formula, space group, case, functional, remark, average displacement of first-nearest-neighbor atoms away from the defect site [angstrom], maximum host-atom displacement [angstrom]
VNi5In, P4/mmm, "neutral V-on-Ni antisite (10-fold site), 28-atom cell", r2SCAN, -, 0.045, 0.184
Sn3Ge11 (tin germanide), "R3m, #160", "neutral V(Ge) (site 7 of 11), 42-site supercell", r2SCAN, -, -0.440, 0.444
Ba2ScFeO6 (barium scandium iron oxide), "Fm-3m, #225", "neutral V(Sc), 40-site supercell", r2SCAN, not the ground state, 0.102, 0.102
Hf2Mo4CN5, "C2, #5", "neutral C(N) (site 2 of 3), 36-site supercell", r2SCAN, -, -0.011, 0.037
GaBAs2, "P3m1, #156", "neutral B(Ga) (site 1 of 3), 48-site supercell", r2SCAN, -, -0.223, 0.251
FrNa2Cu3P2 (francium sodium copper phosphide), "R-3m, #166", "neutral V(P), 32-site supercell", r2SCAN, -, 0.004, 0.157
InGaN2 (indium gallium nitride), "Cc, #9", "neutral V(N) (site 2 of 4), 32-site supercell", r2SCAN, -, 0.028, 0.307
HfNi2Si2, P4/nmm, "neutral Hf vacancy, 40-atom cell", r2SCAN, -, -0.002, 0.050
Ti5Ir6Zn intermetallic, "C2/m, #12", "neutral Zn(Ir) (next to 4 Ir, 6 Ti and 2 Zn), 24-site supercell", r2SCAN, -, 0.014, 0.096
Ti2Rh9Cu intermetallic, "P4/mmm, #123", "neutral V(Ti), 48-site supercell", r2SCAN, -, -0.032, 0.071
ZrTi6VN4 (zirconium titanium vanadium nitride), "Amm2, #38", "neutral v(N) (next to 5 Ti and 1 V), 24-site supercell", r2SCAN, -, 0.017, 0.039
ZrTiSe2Te2, "P3m1, #156", "neutral V(Zr), 24-site supercell", r2SCAN+D3(BJ), -, 0.089, 0.413
In2Ga2P3As, "Pm, #6", "neutral In(Ga) (site 2 of 4), 32-site supercell", HSE06, -, 0.114, 0.127
quadruple perovskite YV4Cu3O12, -, "neutral v(O), 40-site supercell", r2SCAN, -, 0.026, 0.202
CrPt2Al intermetallic, "P4/mmm, #123", "neutral V(Pt), 32-site supercell", r2SCAN, -, -0.036, 0.092
InGaPSb, I212121, "neutral P vacancy, 32-atom cell", r2SCAN, -, -0.154, 0.422